RuCo2Ni2Al5 (R3m); HSEsol; electronic density of states near the Fermi level (within about 0.2 eV) 0.168 states/eV per atom; spin polarization around the Fermi energy 14.08 %; maximum local spin moment 1.433 μB
InI3, sheet; GLLB-SC; m_h* (harmonic average over directions) 0.665 m₀
Sr2AlNbO6 (Fm-3m), +2.25% biaxial strain in the (111) plane; BEEF-vdW (remark: doubtful: the result may have an error that comes from the set-up or the analysis); CBM effective mass 0.98 m₀
LuGaF6 (R-3); PBEsol; computed smallest valence-to-conduction band gap at the same k-point 5.918 eV
H4CdO2F2 (C2/m); r2SCAN; computed band gap 4.4 eV
ScHf2TaC4 (P2/m); r2SCAN; electronic density of states near the Fermi level (within about 0.2 eV) 0.135 states/eV per atom
Ir3AlB (R-3m); r2SCAN; ρ_calc 14.94 g cm⁻³; mean nearest-neighbour (NN) spacing 2.223 Å; lattice parameter along the a axis 5.471 Å; cell parameter along the c axis 15.80 Å; Al-site bond length averaged over the 10 nearest neighbours 2.784 Å
Xe (Im-3m), +1.2% shear strain between [001] and [110]; HSE06+D3 (remark: doubtful: two programs disagree under rVV10); minimum first-shell distance around Xe 4.534 Å; longest center-to-vertex distance in the Xe coordination polyhedron 4.586 Å
Cs2MnF6 (P-3m1), +2% biaxial strain in the (0001) plane; r2SCAN; net magnetic moment μ 0.3 μ_B/atom
MgRuO4 (I41/a); SevenNet-0 (machine-learned potential); softest optical mode frequency at q = 0 (negative if unstable) -93.08 1/cm
AlN (F-43m), at 12 GPa; vdW-DF-cx; m_h* (harmonic average over directions) 1.056 m₀
Ba3CdO4 (Cmmm); HSE06; ρ_calc 6.233 g cm⁻³; b lattice parameter 10.23 Å; cell parameter along the c axis 3.960 Å; Cd-site bond length averaged over the 6 nearest neighbours 2.665 Å
PbGe2SeTe2 (Cm); LDA; m_h* (harmonic average over directions) 0.284 m₀
MgPt2Al (P4/mmm), +0.5% uniaxial strain along [001]; LDA; computed band gap 0.0 eV
TaVNi6 (Pmm2); PBEsol; electronic density of states near the Fermi level (within about 0.2 eV) 0.763 states/eV per atom
K2TlBr3 (Immm); PBEsol; ΔH_f -1.5 eV/atom